At the BLYP level, C_N in cubic spinel trigermanium tetranitride (1 in 16) (remark: doubtful) shows a total spin magnetic moment of the cell of 0.499 Bohr magnetons and a maximum spin magnetic moment on a single atom of 0.118 Bohr magnetons.
At the DFT-PBEsol level, neutral V_W in SrWO4 (strontium tungsten oxide) (C2/c, no. 15) (24-atom cell) (remark: doubtful: it relaxed to a cell whose proportions differ from the given one's by over 8%) shows a total spin magnetic moment of the cell of 6 Bohr magnetons and a maximum spin magnetic moment on a single atom of 1.221 Bohr magnetons.
At the LAK level, Sb_Si (site 1 of 2) in Mg4SnGeSi2N8 (P1, no. 1) (1 in 4) shows a total spin magnetic moment of the cell of 1 Bohr magnetons and a maximum spin magnetic moment on a single atom of 0.247 Bohr magnetons.
At the DFT-PBEsol level, neutral V_Al in AlInPSb (Pmm2, no. 25) (32-atom cell) (remark: doubtful: the moment doesn't fit the electron count, so bands are partly filled on this k-mesh) shows a total spin magnetic moment of the cell of 0.597 Bohr magnetons and a maximum spin magnetic moment on a single atom of 0.051 Bohr magnetons.
At the DFT-PBEsol level, Ca_Li (next to 4 Bi and 4 Li) in cubic trilithium bismuthide (Fm-3m, no. 225) (1 in 24) (remark: doubtful: the moment doesn't fit the electron count, so bands are partly filled on this k-mesh) shows a total spin magnetic moment of the cell of 0.774 Bohr magnetons and a maximum spin magnetic moment on a single atom of 0.039 Bohr magnetons.
At the DFT-PBE level, Ga_Si in beta-YDS (C2/m, no. 12) (12.5% Ga) shows a total spin magnetic moment of the cell of 0.999 Bohr magnetons and a maximum spin magnetic moment on a single atom of 0.258 Bohr magnetons.
According to PBE+D3, neutral V_Cd (site 2 of 3) in Mg3Cd3SeTe5 (P3m1, no. 156) (36-atom cell) has a total spin magnetic moment of the cell of 0.001 Bohr magnetons and a maximum spin magnetic moment on a single atom of 0.000 Bohr magnetons.
According to WC, neutral V_Zr (site 1 of 2) in Zr3SiO8 (Cmmm, no. 65) (24-atom cell) has a total spin magnetic moment of the cell of 3.927 Bohr magnetons and a maximum spin magnetic moment on a single atom of 0.840 Bohr magnetons.
At the DFT-PBEsol level, neutral V_Eu in EuB6 (europium hexaboride) (Pm-3m, no. 221) (28-atom cell) shows a total spin magnetic moment of the cell of 19.63 Bohr magnetons and a maximum spin magnetic moment on a single atom of 6.551 Bohr magnetons.
At the DFT-PBEsol level, a neutral Ga vacancy (site 2 of 3) in InGa3N4 (P3m1) (32-atom cell) (remark: doubtful: the moment doesn't fit the electron count, so bands are partly filled on this k-mesh) shows a total spin magnetic moment of the cell of 2.438 Bohr magnetons and a maximum spin magnetic moment on a single atom of 0.472 Bohr magnetons.
According to DFT-PBE, neutral Al_Nb in Al2TaNbO8 (Pnc2, no. 30) (48-atom cell) has a total spin magnetic moment of the cell of 2 Bohr magnetons and a maximum spin magnetic moment on a single atom of 0.338 Bohr magnetons.
At the LDA+U level, a vanadium substitutional on Ti in LuScTi2O7 (C2, no. 5) (25% V) shows a total spin magnetic moment of the cell of 1 Bohr magnetons and a maximum spin magnetic moment on a single atom of 0.942 Bohr magnetons.
According to DFT-PBEsol, Cd_Bi (site 1 of 2) in Bi2FeAlO6 (R3, no. 146) (1 in 8) (remark: not the ground state; doubtful: the moment doesn't fit the electron count, so bands are partly filled on this k-mesh) has a total spin magnetic moment of the cell of 17.58 Bohr magnetons and a maximum spin magnetic moment on a single atom of 3.889 Bohr magnetons.
At the PBE+D3(BJ) level, Sb substituting for Si (site 3 of 3) in SiO2 (C2) (1 in 8) shows a total spin magnetic moment of the cell of 1 Bohr magnetons and a maximum spin magnetic moment on a single atom of 0.330 Bohr magnetons.
At the DFT (LDA) level, a vanadium substitutional on Nb in NbP2O7 (niobium(IV) diphosphate) (Pa-3, no. 205) (1 in 4) shows a total spin magnetic moment of the cell of 3.548 Bohr magnetons and a maximum spin magnetic moment on a single atom of 1.997 Bohr magnetons.
At the DFT-PBEsol level, W_Ta in Li2TaNbO6 (R-3, no. 148) (1 in 4) (remark: doubtful) shows a total spin magnetic moment of the cell of 0.231 Bohr magnetons and a maximum spin magnetic moment on a single atom of 0.057 Bohr magnetons.
According to DFT (r2SCAN), a neutral B interstitial in half-Heusler YNiBi (F-43m) (24-atom cell) (remark: doubtful: the moment doesn't fit the electron count, so bands are partly filled on this k-mesh) has a total spin magnetic moment of the cell of 0.536 Bohr magnetons and a maximum spin magnetic moment on a single atom of 0.128 Bohr magnetons.
At the DFT-PBE level, I substituting for S (site 3 of 4) in HfZrS4 (P-3m1) (1 in 24) (remark: doubtful: the moment doesn't fit the electron count, so bands are partly filled on this k-mesh) shows a total spin magnetic moment of the cell of 0.577 Bohr magnetons and a maximum spin magnetic moment on a single atom of 0.140 Bohr magnetons.
According to hybrid DFT (HSE06), neutral Pb_Eu in EuPbTe2 (R-3m, no. 166) (28-atom cell) has a total spin magnetic moment of the cell of 42 Bohr magnetons and a maximum spin magnetic moment on a single atom of 6.729 Bohr magnetons.
According to DFT (LDA), neutral V_In (site 3 of 3) in In3GaSe4 (P3m1, no. 156) (32-atom cell) (remark: doubtful: the moment doesn't fit the electron count, so bands are partly filled on this k-mesh) has a total spin magnetic moment of the cell of 0.523 Bohr magnetons and a maximum spin magnetic moment on a single atom of 0.048 Bohr magnetons.
According to DFT-PBEsol, Al_Zn in ZnN2O6 (Pa-3, no. 205) (1 in 4) has a total spin magnetic moment of the cell of 1 Bohr magnetons and a maximum spin magnetic moment on a single atom of 0.071 Bohr magnetons.
According to WC, Cu substituting for Zn (4-fold site) in Co3Zn2O8 (P63mc) (1 in 4) has a total spin magnetic moment of the cell of 7 Bohr magnetons and a maximum spin magnetic moment on a single atom of 0.626 Bohr magnetons.
At the DFT (r2SCAN) level, Cd_Al (site 3 of 3) in LuAl3N4 (P3m1, no. 156) (16.7% Cd) (remark: doubtful) shows a total spin magnetic moment of the cell of 1 Bohr magnetons and a maximum spin magnetic moment on a single atom of 0.662 Bohr magnetons.
According to DFT-PBE, a neutral Ga vacancy (site 1 of 4) in Ga2AlN3 (Cm) (24-atom cell) has a total spin magnetic moment of the cell of 3 Bohr magnetons and a maximum spin magnetic moment on a single atom of 0.258 Bohr magnetons.
At the DFT-PBEsol level, neutral V_Ta in ScTaO4 (scandium orthotantalate) (Pc, no. 7) (24-atom cell) shows a total spin magnetic moment of the cell of 3 Bohr magnetons and a maximum spin magnetic moment on a single atom of 0.538 Bohr magnetons.
According to DFT-PBEsol, neutral V_N (site 6 of 16) in Si9Ge3N16 (P1, no. 1) (28-atom cell) (remark: doubtful) has a total spin magnetic moment of the cell of 0.500 Bohr magnetons and a maximum spin magnetic moment on a single atom of 0.080 Bohr magnetons.
At the DFT-PBE level, neutral V_Cd (4-fold site) in Cd2PI (P3m1, no. 156) (36-atom cell) (remark: doubtful: the moment doesn't fit the electron count, so bands are partly filled on this k-mesh) shows a total spin magnetic moment of the cell of 1 Bohr magnetons and a maximum spin magnetic moment on a single atom of 0.315 Bohr magnetons.
At the DFT (r2SCAN) level, neutral V_Na (site 7 of 7) in Na7Al3O8 (P-1, no. 2) (36-atom cell) shows a total spin magnetic moment of the cell of 1 Bohr magnetons and a maximum spin magnetic moment on a single atom of 0.168 Bohr magnetons.
According to PBE+D3(BJ), a neutral Be-on-Ge antisite in Li2Be2GeS (P4mm) (24-atom cell) (remark: doubtful: the moment doesn't fit the electron count, so bands are partly filled on this k-mesh) has a total spin magnetic moment of the cell of 0.666 Bohr magnetons and a maximum spin magnetic moment on a single atom of 0.113 Bohr magnetons.
At the RPBE level, Se_As in K5AuAs2 (P63/mmc, no. 194) (1 in 8) (remark: doubtful) shows a total spin magnetic moment of the cell of 0.280 Bohr magnetons and a maximum spin magnetic moment on a single atom of 0.078 Bohr magnetons.
According to DFT-PBE, Hf substituting for Sc in YScTa2O8 (P2) (1 in 4) (remark: doubtful: the moment doesn't fit the electron count, so bands are partly filled on this k-mesh) has a total spin magnetic moment of the cell of 0.573 Bohr magnetons and a maximum spin magnetic moment on a single atom of 0.035 Bohr magnetons.
At the rev-vdW-DF2 level, Sb_Te (site 1 of 2) in W4S3Se3Te2 (P3m1, no. 156) (1 in 6) (remark: doubtful) shows a total spin magnetic moment of the cell of 0.497 Bohr magnetons and a maximum spin magnetic moment on a single atom of 0.062 Bohr magnetons.